First-principles data

gaseous HfF4(OH2), name: aquatetrafluorohafnium
functional: PBE0-D3(BJ)//ωB97X-D3(BJ)
remark: not checked against measurements; DFT may falsely share the charge between the ion's pieces
adiabatic ionization energy (the cation is in loosely held pieces): 11.74 eV

α-PbO2-type TiO2 with 2 Mg for Ti and 2 O vacancies in 8 formula units, most stable configuration found, fully relaxed cell
functional: HSE06 on r2SCAN+rVV10 geometries
remark: the same calculation in r2SCAN+rVV10 missed its lab check; the rutile cell is probably only metastable; the α-PbO2-type cell is probably only metastable; the α-PbO2-type cell is partly reconstructed; these methods wrongly put other TiO2 phases below rutile; the α-PbO2-type cell's phonons weren't tested
energy relative to the rutile phase: -44.6 meV per formula unit

single Cr adatom supported on a MoS2 monolayer sheet
functional: transition-state theory on PBEsol with r2SCAN+rVV10's prefactor
remark: the same calculation in r2SCAN+rVV10 missed its lab check on barriers
rate per path of hopping in the easiest direction (25 °C): 5.7e+06 s⁻¹
rate per path of hopping in the easiest direction (100 °C): 8.6e+07 s⁻¹
rate per path of hopping in the easiest direction (250 °C): 1.9e+09 s⁻¹
rate per path of hopping in the easiest direction (400 °C): 1.1e+10 s⁻¹

Be (space group P63/mmc), cleavage on the (10-10) plane
functional: r²SCAN
remark: this method missed its lab check; leaves out plastic flow and lattice trapping
Griffith mode-I fracture toughness (lowest over the crack front's directions): 1.12 MPa m^0.5
Griffith mode-I fracture toughness (highest over the crack front's directions): 1.16 MPa m^0.5

rocksalt ZrN, F-on-N substitution
functional: PBEsol
remark: not checked against measurements
isotropic principal value of the elastic dipole (positive if it expands the crystal): 6.2 eV

H-transfer step from adsorbed CH3C(CH2)CH3 to the W(110) surface, CH3C(CH2)CH3* → CH3C(CH2)CH2* + H*
functional: harmonic transition-state theory on RPBE//rev-vdW-DF2
log10 of the forward rate constant in s⁻¹ (200 °C): 7.8
log10 of the forward rate constant in s⁻¹ (300 °C): 8.7
log10 of the forward rate constant in s⁻¹ (400 °C): 9.4
log10 of the backward rate constant in s⁻¹ (300 °C, per site at unit coverages): 1.2
log10 of the reaction probability per collision from the gas (300 °C): -4.5

clean (10-10)-oriented GaN surface, S atom (in SH; bonded to H, and to Ga of the surface) of reacted H2S (split into SH (on Ga) and H (on N)), coverage = 1.01/nm2
functional: r2SCAN+rVV10
remark: other products may be lower
bond length S-H: 1.35 Å
bond length S-Ga (to the surface): 2.23 Å
height above the adsorbate-free surface's top heavy atom: 2.2 Å

amorphous SiO2 with 4.1 OH per 100 Å² of surface, full inhibitor layer of 3-hexyne (bound by hexyne + H* → C6H11*), 1.45 nm² supercell, coverage of 3.4 molecules/nm²
functional: r2SCAN+rVV10
remark: this method missed its lab check on layers' densities and losses; one patch of a glass that a learned potential made; the slab has a lower form; this layer may not form
mean reaction energy per molecule: -1.46 eV

gas-phase reaction WF6 + Si(NH2)4 → W(NH2)F5 + SiF(NH2)3, second reactant: a molecular model of an amino group; surface modeled: silicon nitride
functional: ωB97X-D3(BJ)
W-N distance (new bond in the first product): 1.93 Å
W-N Mayer bond order (new bond in the first product): 1.35
Hirshfeld charge on the W in the first product: 0.92 e
Si-F distance (new bond in the second product): 1.61 Å
Si-F Mayer bond order (new bond in the second product): 1.09
Hirshfeld charge on the Si in the second product: 0.50 e

gas-phase dissociative ionization e⁻ + CH3CO → CMe⁺ + O + 2 e⁻, parent molecule: acetyl radical
functional: CCSD(T)//ωB97X-D3(BJ)
remark: not checked against measurements
thermochemical threshold energy at 0 K: 16.19 eV

ScAu2 (space group I4/mmm), after r2SCAN structural relaxation
functional: HSE06 + Boltzmann transport with a constant mean free path
remark: not checked against measurements
transverse orbital magnetoresistance Δρ/ρ (averaged over three axes, with field times mean free path at 100 T nm): 0.45 %
transverse orbital magnetoresistance Δρ/ρ (averaged over three axes, with field times mean free path at 1000 T nm): 18 %
longitudinal orbital magnetoresistance Δρ/ρ (averaged over three axes, with field times mean free path at 100 T nm): 0.25 %
longitudinal orbital magnetoresistance Δρ/ρ (averaged over three axes, with field times mean free path at 1000 T nm): 9.5 %

full-Heusler Ni2HfSn, after r2SCAN structural relaxation
functional: LAK + Boltzmann transport with a constant mean free path
remark: the same calculation in r2SCAN missed its lab check
apparent carrier density from the size of the mean Hall coefficient at 295 K: 1.85 ×10²² cm⁻³
Hall mobility at 295 K per nm of mean free path: 2.37 cm²/(V s)